Simulation summary

## amorphous gallium zinc oxide (Ga:Zn = 2:1 in atomic ratio) with interstitial hydrogen, independent structural model 4 with 168 atoms
DD-PBE0 + transition-state theory with r2SCAN prefactors results
remark: a learned potential made the glass; the activation energy is too high, to judge by measurements
log₁₀(D / cm² s⁻¹) at 100 °C for E_F = E_CBM, including trapping at q = -1: -27.4
log₁₀(D / cm² s⁻¹) at 200 °C for E_F = E_CBM, including trapping at q = -1: -21.6
log₁₀(D / cm² s⁻¹) at 300 °C for E_F = E_CBM, including trapping at q = -1: -17.9
log₁₀(D / cm² s⁻¹) at 400 °C for E_F = E_CBM, including trapping at q = -1: -15.2

## interstitial H in a non-crystalline In-Ga-Zn mixed oxide (In:Ga:Zn = 10:1:1 by moles of metal), mean over samples
DD-PBE0 + transition-state theory with r2SCAN prefactors results
remark: a learned potential made the glass; the activation energy is too high, to judge by measurements
log10 of the defect diffusion coefficient in cm²/s for charge state +1 at 100 °C: -20.3
log10 of the defect diffusion coefficient in cm²/s for charge state +1 at 200 °C: -16.2
log10 of the defect diffusion coefficient in cm²/s for charge state +1 at 300 °C: -13.6
log10 of the defect diffusion coefficient in cm²/s for charge state +1 at 400 °C: -11.7

## a-InGaZnO4 containing one V_O (cooling rate = 3 K/ps), independent structural model 5 with 168 atoms
DD-PBE0 + transition-state theory with r2SCAN prefactors results
remark: a learned potential made the glass; not checked against measurements
log10 of the defect diffusion coefficient in cm²/s for charge state +2 at 100 °C: -23.6
log10 of the defect diffusion coefficient in cm²/s for charge state +2 at 200 °C: -18.8
log10 of the defect diffusion coefficient in cm²/s for charge state +2 at 300 °C: -15.7
log10 of the defect diffusion coefficient in cm²/s for charge state +2 at 400 °C: -13.5

## V_O in amorphous In-Ga-Zn-O (In:Ga:Zn = 1:3:2 at. ratio), independent structural model 5 with 168 atoms
DD-PBE0 + transition-state theory with r2SCAN prefactors results
remark: a learned potential made the glass; not checked against measurements
log₁₀(D / cm² s⁻¹) at 100 °C for E_F = E_CBM, including trapping at q = 0: -39.0
log₁₀(D / cm² s⁻¹) at 200 °C for E_F = E_CBM, including trapping at q = 0: -30.8
log₁₀(D / cm² s⁻¹) at 300 °C for E_F = E_CBM, including trapping at q = 0: -25.5
log₁₀(D / cm² s⁻¹) at 400 °C for E_F = E_CBM, including trapping at q = 0: -21.7

## interstitial H in amorphous In-Ga-Zn oxide (In:Ga:Zn = 2:3:1), 174-atom sample no. 6
HSE06 + transition-state theory with r2SCAN prefactors results
remark: a learned potential made the glass; the activation energy is too high, to judge by measurements
log₁₀(D / cm² s⁻¹) at 100 °C for E_F = E_CBM, including trapping at q = -1: -20.1
log₁₀(D / cm² s⁻¹) at 200 °C for E_F = E_CBM, including trapping at q = -1: -16.4
log₁₀(D / cm² s⁻¹) at 300 °C for E_F = E_CBM, including trapping at q = -1: -14.0
log₁₀(D / cm² s⁻¹) at 400 °C for E_F = E_CBM, including trapping at q = -1: -12.2

## amorphous indium gallium oxide (In:Ga = 2:1 in atomic ratio) with interstitial hydrogen, independent structural model 4 with 180 atoms
HSE06 (relaxed in HSE06) + transition-state theory with r2SCAN prefactors results
remark: a learned potential made the glass; the activation energy is too high, to judge by measurements
log10 of the defect diffusion coefficient in cm²/s for charge state +1 at 100 °C: -17.7
log10 of the defect diffusion coefficient in cm²/s for charge state +1 at 200 °C: -14.4
log10 of the defect diffusion coefficient in cm²/s for charge state +1 at 300 °C: -12.2
log10 of the defect diffusion coefficient in cm²/s for charge state +1 at 400 °C: -10.7

## interstitial H in a non-crystalline In-Ga-Zn mixed oxide (In:Ga:Zn = 4:2:3 by moles of metal), independent structural model 4 with 168 atoms
r2SCAN + transition-state theory results
remark: a learned potential made the glass; the activation energy is too high, to judge by measurements
log10 of the defect diffusion coefficient in cm²/s for charge state +1 at 100 °C: -21.5
log10 of the defect diffusion coefficient in cm²/s for charge state +1 at 200 °C: -17.1
log10 of the defect diffusion coefficient in cm²/s for charge state +1 at 300 °C: -14.2
log10 of the defect diffusion coefficient in cm²/s for charge state +1 at 400 °C: -12.1

## V_O in amorphous In-Ga-Zn-O (In:Ga:Zn = 1:3:6 at. ratio), independent structural model 3 with 154 atoms
r2SCAN + transition-state theory results
remark: a learned potential made the glass; not checked against measurements
log10 of the defect diffusion coefficient in cm²/s for charge state +2 at 100 °C: -21.2
log10 of the defect diffusion coefficient in cm²/s for charge state +2 at 200 °C: -16.8
log10 of the defect diffusion coefficient in cm²/s for charge state +2 at 300 °C: -14.0
log10 of the defect diffusion coefficient in cm²/s for charge state +2 at 400 °C: -12.1

## amorphous indium gallium oxide (In:Ga = 1:1 in atomic ratio) with interstitial hydrogen, mean over samples
r2SCAN + transition-state theory results
remark: a learned potential made the glass; the activation energy is too high, to judge by measurements
log₁₀(D / cm² s⁻¹) at 100 °C for E_F = E_CBM, including trapping at q = -1: -19.5
log₁₀(D / cm² s⁻¹) at 200 °C for E_F = E_CBM, including trapping at q = -1: -15.7
log₁₀(D / cm² s⁻¹) at 300 °C for E_F = E_CBM, including trapping at q = -1: -13.1
log₁₀(D / cm² s⁻¹) at 400 °C for E_F = E_CBM, including trapping at q = -1: -11.4

## interstitial H in amorphous In-Ga-Zn oxide (In:Ga:Zn = 2:1:2), 161-atom sample no. 5
r2SCAN + transition-state theory results
remark: a learned potential made the glass; the activation energy is too high, to judge by measurements
log10 of the defect diffusion coefficient in cm²/s for charge state +1 at 100 °C: -20.8
log10 of the defect diffusion coefficient in cm²/s for charge state +1 at 200 °C: -16.8
log10 of the defect diffusion coefficient in cm²/s for charge state +1 at 300 °C: -14.1
log10 of the defect diffusion coefficient in cm²/s for charge state +1 at 400 °C: -12.2

## amorphous indium gallium oxide (In:Ga = 1:2 in atomic ratio) with interstitial hydrogen, independent structural model 5 with 180 atoms
HSE06 (relaxed in HSE06) + transition-state theory with r2SCAN prefactors results
remark: a learned potential made the glass; the activation energy is too high, to judge by measurements
log₁₀(D / cm² s⁻¹) at 100 °C for E_F = E_CBM, including trapping at q = -1: -18.3
log₁₀(D / cm² s⁻¹) at 200 °C for E_F = E_CBM, including trapping at q = -1: -14.6
log₁₀(D / cm² s⁻¹) at 300 °C for E_F = E_CBM, including trapping at q = -1: -12.1
log₁₀(D / cm² s⁻¹) at 400 °C for E_F = E_CBM, including trapping at q = -1: -10.4

## V_O in amorphous In-Ga-Zn-O (In:Ga:Zn = 1:1:4 at. ratio), independent structural model 2 with 156 atoms
HSE06 (relaxed in HSE06) + transition-state theory with r2SCAN prefactors results
remark: a learned potential made the glass; not checked against measurements; corrected for the glass's own relaxation
log10 of the defect diffusion coefficient in cm²/s for charge state +2 at 100 °C: -19.8
log10 of the defect diffusion coefficient in cm²/s for charge state +2 at 200 °C: -15.4
log10 of the defect diffusion coefficient in cm²/s for charge state +2 at 300 °C: -12.6
log10 of the defect diffusion coefficient in cm²/s for charge state +2 at 400 °C: -10.7

## interstitial H in amorphous In-Zn oxide (In:Zn = 1:5), 150-atom sample no. 3
HISS + transition-state theory with r2SCAN prefactors results
remark: a learned potential made the glass; the activation energy is too high, to judge by measurements
log10 of the defect diffusion coefficient in cm²/s for charge state +1 at 100 °C: -17.4
log10 of the defect diffusion coefficient in cm²/s for charge state +1 at 200 °C: -13.9
log10 of the defect diffusion coefficient in cm²/s for charge state +1 at 300 °C: -11.7
log10 of the defect diffusion coefficient in cm²/s for charge state +1 at 400 °C: -10.2

## an O vacancy in amorphous In-Ga-Zn oxide (In:Ga:Zn = 3:2:1), 174-atom sample no. 5
r2SCAN + transition-state theory results
remark: a learned potential made the glass; not checked against measurements
log10 of the defect diffusion coefficient in cm²/s for charge state +2 at 100 °C: -18.0
log10 of the defect diffusion coefficient in cm²/s for charge state +2 at 200 °C: -14.6
log10 of the defect diffusion coefficient in cm²/s for charge state +2 at 300 °C: -12.4
log10 of the defect diffusion coefficient in cm²/s for charge state +2 at 400 °C: -10.9

## V_O in amorphous In-Ga-Zn-O (In:Ga:Zn = 4:1:1 at. ratio), mean over samples
HISS + transition-state theory with r2SCAN prefactors results
remark: a learned potential made the glass; not checked against measurements
log₁₀(D / cm² s⁻¹) at 100 °C for E_F = E_CBM, including trapping at q = 0: -22.5
log₁₀(D / cm² s⁻¹) at 200 °C for E_F = E_CBM, including trapping at q = 0: -18.0
log₁₀(D / cm² s⁻¹) at 300 °C for E_F = E_CBM, including trapping at q = 0: -15.0
log₁₀(D / cm² s⁻¹) at 400 °C for E_F = E_CBM, including trapping at q = 0: -12.9

## interstitial H in amorphous In-Ga oxide (In:Ga = 3:1), 180-atom sample no. 6
HISS + transition-state theory with r2SCAN prefactors results
remark: a learned potential made the glass; the activation energy is too high, to judge by measurements; the highest saddle's energy is only estimated
log10 of the defect diffusion coefficient in cm²/s for charge state +1 at 100 °C: -15.8
log10 of the defect diffusion coefficient in cm²/s for charge state +1 at 200 °C: -12.9
log10 of the defect diffusion coefficient in cm²/s for charge state +1 at 300 °C: -11.0
log10 of the defect diffusion coefficient in cm²/s for charge state +1 at 400 °C: -9.6

## amorphous indium gallium oxide (In:Ga = 1:5 in atomic ratio) with interstitial hydrogen, independent structural model 6 with 180 atoms
HISS + transition-state theory with r2SCAN prefactors results
remark: a learned potential made the glass; the activation energy is too high, to judge by measurements
log₁₀(D / cm² s⁻¹) at 100 °C for E_F = E_CBM, including trapping at q = -1: -22.0
log₁₀(D / cm² s⁻¹) at 200 °C for E_F = E_CBM, including trapping at q = -1: -17.5
log₁₀(D / cm² s⁻¹) at 300 °C for E_F = E_CBM, including trapping at q = -1: -14.6
log₁₀(D / cm² s⁻¹) at 400 °C for E_F = E_CBM, including trapping at q = -1: -12.6

## V_O in amorphous In-Ga-Zn-O (In:Ga:Zn = 1:1:2 at. ratio), independent structural model 7 with 162 atoms
r2SCAN + transition-state theory results
remark: a learned potential made the glass; not checked against measurements; corrected for the glass's own relaxation
log₁₀(D / cm² s⁻¹) at 100 °C for E_F = E_CBM, including trapping at q = 0: -20.5
log₁₀(D / cm² s⁻¹) at 200 °C for E_F = E_CBM, including trapping at q = 0: -16.6
log₁₀(D / cm² s⁻¹) at 300 °C for E_F = E_CBM, including trapping at q = 0: -14.1
log₁₀(D / cm² s⁻¹) at 400 °C for E_F = E_CBM, including trapping at q = 0: -12.4

## V_O in amorphous In-Ga-Zn-O (In:Ga:Zn = 1:2:1 at. ratio), independent structural model 8 with 171 atoms
HSE06 + transition-state theory with r2SCAN prefactors results
remark: a learned potential made the glass; not checked against measurements; the highest saddle's energy is only estimated; corrected for the glass's own relaxation
log10 of the defect diffusion coefficient in cm²/s for charge state +2 at 100 °C: -19.2
log10 of the defect diffusion coefficient in cm²/s for charge state +2 at 200 °C: -15.4
log10 of the defect diffusion coefficient in cm²/s for charge state +2 at 300 °C: -13.0
log10 of the defect diffusion coefficient in cm²/s for charge state +2 at 400 °C: -11.3

## interstitial H in a non-crystalline In-Ga-Zn mixed oxide (In:Ga:Zn = 1:4:1 by moles of metal), independent structural model 3 with 174 atoms
r2SCAN + transition-state theory results
remark: a learned potential made the glass; the activation energy is too high, to judge by measurements
log₁₀(D / cm² s⁻¹) at 100 °C for E_F = E_CBM, including trapping at q = -1: -19.6
log₁₀(D / cm² s⁻¹) at 200 °C for E_F = E_CBM, including trapping at q = -1: -15.8
log₁₀(D / cm² s⁻¹) at 300 °C for E_F = E_CBM, including trapping at q = -1: -13.4
log₁₀(D / cm² s⁻¹) at 400 °C for E_F = E_CBM, including trapping at q = -1: -11.6

## V_O in amorphous In-Ga-Zn-O (In:Ga:Zn = 2:1:3 at. ratio), independent structural model 6 with 162 atoms
HISS + transition-state theory with r2SCAN prefactors results
remark: a learned potential made the glass; not checked against measurements; the highest saddle's energy is only estimated
log₁₀(D / cm² s⁻¹) at 200 °C for E_F = E_CBM, including trapping at q = 0: -17.8

## V_O in a-Ga-Zn-O (Ga:Zn = 1:1), independent structural model 2 with 162 atoms
HSE06 (relaxed in HSE06) + transition-state theory with r2SCAN prefactors results
remark: a learned potential made the glass; not checked against measurements; corrected for the glass's own relaxation
log₁₀(D / cm² s⁻¹) at 100 °C for E_F = E_CBM, including trapping at q = 0: -25.8
log₁₀(D / cm² s⁻¹) at 200 °C for E_F = E_CBM, including trapping at q = 0: -20.7
log₁₀(D / cm² s⁻¹) at 300 °C for E_F = E_CBM, including trapping at q = 0: -17.5
log₁₀(D / cm² s⁻¹) at 400 °C for E_F = E_CBM, including trapping at q = 0: -15.2

## V_O in amorphous In-Ga-Zn-O (In:Ga:Zn = 3:1:1 at. ratio), independent structural model 5 with 168 atoms
r2SCAN + transition-state theory results
remark: a learned potential made the glass; not checked against measurements; corrected for the glass's own relaxation
log₁₀(D / cm² s⁻¹) at 100 °C for E_F = E_CBM, including trapping at q = 0: -15.3
log₁₀(D / cm² s⁻¹) at 200 °C for E_F = E_CBM, including trapping at q = 0: -12.7
log₁₀(D / cm² s⁻¹) at 300 °C for E_F = E_CBM, including trapping at q = 0: -10.9
log₁₀(D / cm² s⁻¹) at 400 °C for E_F = E_CBM, including trapping at q = 0: -9.7

## V_O in a-Ga-Zn-O (Ga:Zn = 1:2), independent structural model 1 with 156 atoms
HSE06 (relaxed in HSE06) + transition-state theory with r2SCAN prefactors results
remark: a learned potential made the glass; not checked against measurements
log10 of the defect diffusion coefficient in cm²/s for charge state +2 at 100 °C: -21.0
log10 of the defect diffusion coefficient in cm²/s for charge state +2 at 200 °C: -16.8
log10 of the defect diffusion coefficient in cm²/s for charge state +2 at 300 °C: -14.1
log10 of the defect diffusion coefficient in cm²/s for charge state +2 at 400 °C: -12.3

## amorphous indium zinc oxide (In:Zn = 5:1 in atomic ratio) with interstitial hydrogen, independent structural model 6 with 174 atoms
r2SCAN + transition-state theory results
remark: a learned potential made the glass; the activation energy is too high, to judge by measurements
log10 of the defect diffusion coefficient in cm²/s for charge state +1 at 100 °C: -18.6
log10 of the defect diffusion coefficient in cm²/s for charge state +1 at 200 °C: -14.9
log10 of the defect diffusion coefficient in cm²/s for charge state +1 at 300 °C: -12.5
log10 of the defect diffusion coefficient in cm²/s for charge state +1 at 400 °C: -10.7

## interstitial H in a non-crystalline In-Ga-Zn mixed oxide (In:Ga:Zn = 3:1:2 by moles of metal), independent structural model 1 with 168 atoms
HSE06 (relaxed in HSE06) + transition-state theory with r2SCAN prefactors results
remark: a learned potential made the glass; the activation energy is too high, to judge by measurements
log10 of the defect diffusion coefficient in cm²/s for charge state +1 at 100 °C: -15.0
log10 of the defect diffusion coefficient in cm²/s for charge state +1 at 200 °C: -12.3
log10 of the defect diffusion coefficient in cm²/s for charge state +1 at 300 °C: -10.6
log10 of the defect diffusion coefficient in cm²/s for charge state +1 at 400 °C: -9.4

## interstitial H in amorphous Ga-Zn oxide (Ga:Zn = 1:5), 150-atom sample no. 3
DD-PBE0 + transition-state theory with r2SCAN prefactors results
remark: a learned potential made the glass; the activation energy is too high, to judge by measurements
log₁₀(D / cm² s⁻¹) at 100 °C for E_F = E_CBM, including trapping at q = -1: -15.2
log₁₀(D / cm² s⁻¹) at 200 °C for E_F = E_CBM, including trapping at q = -1: -12.2
log₁₀(D / cm² s⁻¹) at 300 °C for E_F = E_CBM, including trapping at q = -1: -10.4
log₁₀(D / cm² s⁻¹) at 400 °C for E_F = E_CBM, including trapping at q = -1: -9.1

## interstitial H in a non-crystalline In-Ga-Zn mixed oxide (In:Ga:Zn = 2:1:1 by moles of metal), independent structural model 3 with 171 atoms
HSE06 + transition-state theory with r2SCAN prefactors results
remark: a learned potential made the glass; the activation energy is too high, to judge by measurements
log10 of the defect diffusion coefficient in cm²/s for charge state +1 at 100 °C: -19.7
log10 of the defect diffusion coefficient in cm²/s for charge state +1 at 200 °C: -15.5
log10 of the defect diffusion coefficient in cm²/s for charge state +1 at 300 °C: -12.8
log10 of the defect diffusion coefficient in cm²/s for charge state +1 at 400 °C: -10.9